DFT results

When orthorhombic Ga2Al2As3Bi (Cmm2, #35) is calculated with PET-OMAD-S (machine-learned potential), the bulk modulus K is 56 GPa.
When rhombohedral Pb7S2Se3Te2 (R3m, #160) is calculated with DFT-r2SCAN (remark: without LO-TO splitting), the highest phonon wavenumber at q = 0 (without LO–TO splitting) is 236 cm-1.
We ran PET-OMAD-S+D3(BJ) (machine-learned potential) on Zr3SSe5 (P3m1) and found that its average volume per atom is 22.2 Å3/atom.
We ran DFT-r2SCAN on rhombohedral AuPdO2 (R-3m, #166) (using the PdGaO2 cell parameters) and found that its mean distance to the closest neighbouring atom is 1.898 Å and its average of the 6 shortest interatomic distances from the Au site is 2.071 Å.
When In2BiSbS6 (Pmn21) (-0.75% biaxial strain in the (100) plane) is calculated with DFT-HSE06, the length of lattice vector a is 3.897 Å, the unit-cell edge length b is 9.310 Å, the length of lattice vector c is 13.53 Å, the mass density is 5.092 g/cm3, the mean distance to the closest neighbouring atom is 2.551 Å and the minimum first-shell distance around S is 2.467 Å.
When orthorhombic chlorine (Cl) (Cmce, #64) (under 4 GPa pressure) is calculated with DFT-r2SCAN, the calculated minimum vertical band gap is 2.889 eV.
When Pt2CuZn (Pmmm) is calculated with DFT-r2SCAN, the bulk resistivity at room temperature is 4.0 μΩ-cm.
We ran DFT-HSE06 on Si2CGe (Fmm2) and found that its average volume per atom is 16.3 Å3/atom.
When tetragonal BeLiSb (P4/nmm, #129) is calculated with DFT-PBEsol, the density of states within about 0.2 eV of the Fermi energy is 0.274 states/eV per atom.
When monoclinic Sn2HfSe6 (C2/m, #12) is calculated with HSE12, the calculated energy band gap is 1.01 eV.
We ran DFT (LDA) on tetragonal AgPtRhNb (I-4m2, #119) and found that its density of states within about 0.2 eV of the Fermi energy is 0.418 states/eV per atom and its avg. Fermi velocity vF is 5.655 10⁵ m/s.
We ran vdW-DF3-opt1 on monoclinic Cd8S6TeSe (Pm, #6) and found that its average volume per atom is 26.6 Å3/atom.
We ran r2SCAN+rVV10 on Sr2K2NiO2Te2 (I4/mmm) (remark: not the ground state) and found that its average volume per atom is 23.2 Å3/atom.
We ran MS2 on tetragonal Al2InNAs2 (I-4m2, #119) (+3% equibiaxial strain in (001)) and found that its E_strained − E_unstrained is 13.74 meV/atom and its average in-plane stress (tensile positive) is 3.895 GPa.
We ran PBEsol+DMFT on rhombohedral NiBa3O4 (R-3c, #167) and found that its max. long-lived d moment (PM state) is 1.883 Bohr magnetons and its maximum instantaneous local moment of a d shell is 1.926 Bohr magnetons.
When orthorhombic SnBa2S4 (Ama2, #40) is calculated with MACE-MPA-0 (machine-learned potential), the θD^el is 185.7 K.